crystal; symmetry; system; functional; remark; result
hexagonal Ru (elemental ruthenium); P63/mmc, #194; freestanding 1.41-nm-thick (10-10)-oriented thin film, slab of 12 atomic layers cleaved to leave Ru 0.78 Å above the underlying plane on each face; RPBE on rescaled r2SCAN geometries; functionals differ widely on its moments; DOS at E_F 1.27 states/(eV atom)
the gas-phase ion-pair formation e⁻ + EtOH → C2H5⁺ + OH⁻ + e⁻; -; parent molecule: ethanol; B2GP-PLYP-D3(BJ)//ωB97X-D3(BJ); not checked against measurements; thermochemical threshold E_th(0 K) 10.22 eV